optB88-vdW//rev-vdW-DF2 predicts that SiClF* -> SiF* + Cl* on RhSi(011) with the MnP structure, Si-terminated, in the b < a < c setting (remark: the same calculation in rev-vdW-DF2 missed its lab check) has an activation energy from the adsorbed reactant of 0.37 eV.
r2SCAN-D4//ωB97X-D3(BJ) gives gas-phase negative ion formation via e⁻ + C₂F₅COF → CF₃CF₂CO + F⁻ (parent molecule: pentafluoropropionyl fluoride) (remark: not checked against measurements) a thermochemical onset at 0 K of 1.73 eV.
ωB97X-D3(BJ) predicts that gaseous AlH(NH3) (name: amminehydridoaluminium) has a zero-point energy correction of 1.171 eV, a lowest normal-mode frequency (harmonic) of 161 1/cm and a highest normal-mode frequency (harmonic) of 3623 1/cm.
r2SCAN+rVV10 predicts that the reaction GeH4(g) → GeH3* + H* (dissociative adsorption; GeH3 goes to the Ge atom and H to the Si atom) at the two atoms of one dimer (bare Ge and bare Si) on 2×1-reconstructed clean Ge(001) (2.56 nm² slab cell) (remark: not checked against measurements) has a reactant adsorption energy (negative if bound) of -0.45 eV and an energy of the product relative to the separated reactants of -1.98 eV.
ωB97M-V//PBE0-D3(BJ) gives the gas-phase reaction AlH2(acac) → AlH2 + acac (acac: acetylacetonate) (remark: not checked against measurements) a molar enthalpy of reaction at 298 K of 578.6 kJ mol⁻¹.
TASK gives an N vacancy with added O near the interface of Al2O3 on GaN(0001) (1.5 Å into the GaN from interface 1, the Ga face, (0001), of GaN against Al2O3) (remark: one site in one model; one charge is only metastable; the same calculation in HSE06 missed its lab check) a trap energy ET − EV for the +1/0 transition, with respect to the GaN valence band of 3.60 eV.
r2SCAN gives a vacancy of Zr in HfZrO4 in Pc (net spin 0 μB at charge -2 and 1 μB at charge -3, in a metastable form at charge -3) (remark: one charge is never the lowest (negative U)) a ΔQ (-2/-3) of 5.53 amu^½ Å and a largest shift in atomic position between the relaxed -2 and -3 charge states of 1.03 Å.
r2SCAN-D4/SMD//B3LYP-D4 predicts that HCl attack on a Ga(OH)₂(H₂O)-NHGa(OH)₂(H₂O) cluster representing GaN with Ga–N bond rupture in aqueous medium (with 3 extra waters treated explicitly, 1 mol L⁻¹ preassembled etchant, metal first coordinates the incoming group) (remark: this method missed its lab check; includes the metal's uptake of water; the metal may hold too few waters; forms with a further bridge, which can be much lower, were left out) has a free energy of the pre-reaction complex with respect to the isolated reactants at 25 °C of -24.2 kJ mol⁻¹, a Gibbs energy with respect to the infinitely separated reactants of the intermediate with the bond intact and a new group other than water coordinated to the metal at 25 °C of -52.5 kJ mol⁻¹, a ΔG(isolated reactants → transition state 2) for cleavage of the Ga–N bond at 25 °C of 1.7 kJ mol⁻¹ and a ΔG(separated reactants → product complex) at 25 °C of -64.3 kJ mol⁻¹.
G0W0 from r2SCAN + r2SCAN relaxation energies gives an interstitial Pt atom in hexagonal lanthanum oxide (remark: a lower state may be missing; spin-orbit coupling matters here, and is left out; less sure for a partly filled d or f shell; r2SCAN misplaces the host's 4f levels; the host's gap may be too narrow; not converged with the cell's size; not checked against measurements) a (+2/0) transition level above the valence band of 2.35 eV.
LC-ωPBE-D3(BJ)/SMD//B3LYP-D4 gives acid hydrolysis of the Si–F bond in Si(OH)F₂-F by aqueous H₃O⁺ (microsolvated by 3 extra waters, 1 mol/L etchant, associative route) (remark: this method missed its lab check; probably too high, as the hydronium must stay beside the bond) a Gibbs energy of activation at 25 °C taken as the largest increase from the reactants or any preceding minimum of 77.0 kJ mol⁻¹ and a log10(k_Eyring/s⁻¹) per bond at 25 °C with 1 mol/L etchant of -0.7.
HSE06 on r2SCAN geometries predicts that an In atom (bonded to 6 O; 3.00 Å from the defect) at an O vacancy holding one H (charge -1; as H on metal; the missing O was bonded to 3 In; nearest metals In at 1.5 Å, In at 2.1 Å, In at 2.4 Å, Zn at 2.4 Å and In at 3.6 Å) in amorphous ternary oxide containing indium and zinc in a mole ratio of 2 to 1 (remark: such values missed their lab check, which had only other elements; a learned potential made the glass; it may ionize in a larger cell; metals trap two of the electrons, and in HSE06 such forms are almost never as stable as charge +1; includes a lasting rearrangement of the glass) has a C_Q(¹¹⁵In) of -218 MHz.
r2SCAN+rVV10 gives a freestanding ZrO₂ membrane with (001) faces and 2 cation layers, derived from the polar oIII polymorph (Pca2_1) (polar along c, each face carrying 2 H₂O per 27 Å² cell, with 1 H⁺ fewer on the positive face and 1 more on the negative face) (remark: not checked against measurements) a mean metal–ligand bond distance ⟨d⟩ in metal layer 1 numbered from the positive polar face of 2.150 Å and a mean metal–ligand bond distance ⟨d⟩ in metal layer 2 numbered from the positive polar face of 2.147 Å.
RPBE gives an undercoordinated Si atom with three C neighbours near the interface of 4H-SiC/SiO₂ on the polar faces of the 4H-SiC (0.8 Å into the 4H-SiC from interface 1, the Si face, (0001), of 4H-SiC against SiO2, total charge 0, reaction: Si-H + HF → Si-F + H2) (remark: one path at one site in one model; not checked against measurements) a relative energy of the initial configuration (zero: neutral passivated defect alone + gaseous HF) of 0.10 eV, a transition state (TS) energy with the non-interacting neutral passivated defect and HF gas molecule as the reference of 1.49 eV, a final-state energy EFS measured from the neutral passivated site and gas-phase HF at infinite separation of -0.35 eV and a ΔE_rxn (separated reactants → separated products) of -0.68 eV.
HSE06 on r2SCAN geometries gives an O atom (bonded to 3 In and 1 Zn at 2.06 to 2.16 Å) in amorphous ternary oxide containing indium and zinc in a mole ratio of 5 to 1 (defect-free, melt-quenched sample 1) (remark: such values missed their lab check; a learned potential made the glass) a ¹⁷O quadrupolar coupling constant C_Q of -2.13 MHz.
r2SCAN+rVV10 gives Dy-doped layered hexagonal GaN (25% of cation sites, layers held flat) (unstressed, disorder represented by a single Ga₃₆Dy₁₂N₄₈ quasirandom cell) a cell volume per cation of 25.05 Å^3 and a unit-cell c/a ratio of 1.376.
DD-PBE0 gives O at an interstitial site in amorphous In-Zn oxide (In:Zn = 1:5 at. ratio) (at a site where it rests at charge 0 as a peroxide ion, with O bonded to In at 2.19 Å, Zn at 2.32 Å, and O bonded to Zn at 1.99 Å, Zn at 2.02 Å, In at 2.34 Å, Fermi level at the conduction band minimum, against ½O2) (remark: a learned potential made the glass; not checked against measurements, and a related check on crystals missed; one site in one model; includes a lasting rearrangement of the glass) a formation energy at charge 0 of 0.81 eV.